| Crystal | System | Functional | Remark | Reactive adsorption energy from the gas (negative if exothermic) [eV] |
|---|---|---|---|---|
| BuSH adsorbed on bare Mo(110) | coverage 0.89 per nm², reacted: split into C4H9S (on Mo) and H (on Mo), 1 S-H bond opened | rev-vdW-DF2 | the same calculation in r2SCAN+rVV10 missed its lab check; other products may be lower | -3.46 |
| adsorbed SiH₃ on bare Rh(111) | coverage 1.01 per nm², reacted: split into SiH (on Rh) and 2 × H (on Rh), 2 Si-H bonds opened | rev-vdW-DF2 | the same calculation in r2SCAN+rVV10 missed its lab check | -4.60 |